First-principles data

orthorhombic Ag3SeF2 in No. 71
functional: r2SCAN meta-GGA
N(EF): 0.24 per eV per atom

NiSc6Se5 in C2/m
functional: r2SCAN meta-GGA
N(EF): 0.23 per eV per atom

tetragonal Eu4Sb2O in No. 139
functional: r²SCAN+rVV10
N(EF): 0.075 per eV per atom

rhombohedral Zr3TaN4 in No. 166
functional: r2SCAN meta-GGA
N(EF): 0.34 per eV per atom

hexagonal RhCu3Ga3 in No. 176
functional: r2SCAN meta-GGA
N(EF): 0.36 per eV per atom

tetragonal Hf6ZnGa in No. 123
functional: r2SCAN meta-GGA
N(EF): 0.86 per eV per atom

hexagonal Nb5Ge3C in No. 193
functional: r2SCAN meta-GGA
N(EF): 0.38 per eV per atom

cubic Rh5Cu5B2 in No. 216
functional: r2SCAN meta-GGA
N(EF): 0.48 per eV per atom

trigonal Pd3AuSn2 in No. 164
functional: r2SCAN meta-GGA
N(EF): 0.38 per eV per atom

monoclinic Ba2Au7Ga2 in No. 12
functional: r2SCAN meta-GGA
N(EF): 0.31 per eV per atom

tetragonal HfNi6Al in No. 123
functional: r2SCAN meta-GGA
N(EF): 0.52 per eV per atom

Ba2Pd6ZnGe in C2/m
functional: r2SCAN meta-GGA
N(EF): 0.29 per eV per atom